DFT results

* orthorhombic HgS [Pnma, #62]: r2SCAN+rVV10 calculated VBM–CBM gap 1.65 eV; vs expt.: HgS (cinnabar (alpha), P3121): band gap 2.1 eV (direct)
* triclinic ordered Cs0.5Li0.5GaSCl2 [P1, #1], (1 0 0) surface plane: DFT-r2SCAN surface energy per unit area 0.13 J/m2
* Bi2NiO4 [P4/ncc], (001) surface, no spin: r2SCAN+U surface energy per unit area 0.52 J/m2
* defect chalcopyrite HgGa2Se4: r2SCAN+rVV10 elastic shear modulus 22 GPa, Young's modulus 55 GPa
* CaSnTe2 [C2/m]: r2SCAN+rVV10 E_f -1.07 eV atom⁻¹
* tetragonal BePt4S5 [I-4m2, #119]: DFT-HSE06 calculated VBM–CBM gap 2.01 eV
* rhombohedral Ca6Ta7N14 [R-3, #148]: DFT-PBEsol magnetic moment per atom 0.00 μ_B/atom
* trigonal CaSc4Se4I2 [P-3m1, #164]: r2SCAN+rVV10 E_f -1.80 eV atom⁻¹